Simulation summary

Y(EtCp)3 adsorbed on α-cristobalite SiO2(101) with 4.9 single silanols per nm², coverage 0.61 per nm², intact; r²SCAN+rVV10 (remark: this method missed its lab check); energy of adsorption, negative when adsorption is favorable: -1.36 eV
an interstitial N2 molecule in amorphous InGaZnO4 of low density (5.24 g/cm³), at a site beside a void where it rests at charge 0 as an N2 molecule, with N bonded to no metal, and N bonded to Zn at 2.41 Å, Fermi level at the conduction band minimum, against N2 gas; DD-PBE0 (remark: a learned potential made the glass; not checked against measurements; without dispersion; one site in one model); defect formation energy, q = 0: 0.04 eV
gaseous SiCl2Br2, name: dibromodichlorosilane; binary-encounter-Bethe (BEB) theory on Hartree-Fock orbitals with an ωB97M-V threshold (remark: not checked against measurements); electron-impact total ionization cross section (TICS) at 100 eV: 14.9 Å²; electron-impact total ionization cross section (TICS) at 200 eV: 11.4 Å²; electron-impact total ionization cross section (TICS) at 500 eV: 6.43 Å²; electron-impact total ionization cross section (TICS) at 1000 eV: 3.84 Å²
gas-phase ion-pair formation e⁻ + n-Si4H10 → SiH3SiH2SiH2SiH2⁺ (rearranged) + H⁻ + e⁻, parent molecule: tetrasilane; B2GP-PLYP-D3(BJ)//ωB97X-D3(BJ) (remark: not checked against measurements); 0 K thermochemical threshold energy: 9.54 eV
Ir(111), with a quarter layer of O in fcc hollows (2×2), surface Ir atom (bonded to 9 Ir, and to C of the adsorbate; 1.2 Å below the adsorbate-free surface's top heavy atom) beside the adsorbed product of the step Pt(MeCp)Me3 → C9H15Pt* + H* (Pt(MeCp)Me3 dissociates at a C-H bond of the ring's methyl), coverage 0.98 per nm²; PBEsol ΔSCF on r²SCAN+rVV10 geometries (remark: its lab check passed, but had no case like this; the product may have lower forms); binding energy Eb of the iridium 4f7/2 level with respect to the Fermi energy after calibration to one experimental line: 60.37 eV; EB(Ir 4f7/2) − EB(substrate Ir 4f7/2): -0.43 eV
amorphous phase of In-Ga-Zn-O with 1:1:2 cation stoichiometry, Zn atom (bonded to 4 O at 1.94 to 2.10 Å), defect-free, quenched sample 6; LAK on r²SCAN geometries (remark: such values missed their lab check; a learned potential made the glass; the sign means little, as η is near 1); ⁶⁷Zn quadrupole coupling constant (C_Q): 17.8 MHz
amorphous Si3N4 with 4.3 NH2 and 4.3 NH per nm², reaction Mo(CO)6 → Mo(CO)5* + CO at a full inhibitor layer of pivalic acid (bound by tBuCOOH + NH2* → C5H9O2* + NH3; 3.4 per nm²), less one molecule per cell,, 1.16 nm² cell; r²SCAN+rVV10 (remark: one patch of a glass that a learned potential made; the slab has a lower form); dTS(Mo–N), reacting atoms: 3.97 angstrom; dTS(Mo–C), reacting atoms: 3.93 angstrom
polar o-phase (Pca21) Hf0.75Zr0.25O2 containing uncompensated O vacancies at a site concentration of 3.12%, stress-free, one quasi-random Hf24Zr8O62 cell, uniform polarization reversal through the tetragonal structure; PBEsol (remark: not checked against measurements); energy difference between the reversed and initial states at fixed dopant positions: 0.5 meV per formula unit; Psp (half the switching charge along c): 55.8 μC cm⁻²
substrate-free Hf0.5Zr0.5O2 film 5 cation layers thick, cut parallel to the (111) plane of the monoclinic P21/c crystal, Hf and Zr in alternate planes, at -1.5% biaxial strain, bare; r²SCAN+rVV10 (remark: not checked against measurements); average bond length d_avg of O coordinated to 2 metal atoms at the surface with higher E_vac: 1.99 angstrom; average partial charge (Bader) of O with cation coordination number 2 at the higher-vacuum-level termination: -1.25 e; average bond length d_avg of O coordinated to 3 metal atoms at the surface with higher E_vac: 2.14 angstrom; average partial charge (Bader) of O with cation coordination number 3 at the higher-vacuum-level termination: -1.33 e; average bond length d_avg of O coordinated to 4 metal atoms at the surface with higher E_vac: 2.20 angstrom; average partial charge (Bader) of O with cation coordination number 4 at the higher-vacuum-level termination: -1.34 e
gaseous TiMe2; r²SCAN-D4//PBE0-D3(BJ); spin-state splitting EBS-singlet − E_triplet: 33.8 kJ/mol
LiNbO3 (R3c), LiNbO3-type structure, in tension along [0001], other stresses relaxed; r²SCAN; stiffness of the softest long-wavelength acoustic mode at a tensile strain of 10%: 8.7 GPa
La2Ni3 (Cmce), r2SCAN structure, axes a < c < b; r²SCAN; Sharvin conductance per unit area through the (001) plane: 0.468 ×10¹⁵ S/m²; Sharvin conductance per unit area through the (100) plane: 0.464 ×10¹⁵ S/m²; Sharvin conductance per unit area through the (010) plane: 0.432 ×10¹⁵ S/m²; Sharvin conductance per unit area through the (110) plane: 0.469 ×10¹⁵ S/m²; Sharvin conductance per unit area through the (101) plane: 0.462 ×10¹⁵ S/m²; Sharvin conductance per unit area through the (011) plane: 0.453 ×10¹⁵ S/m²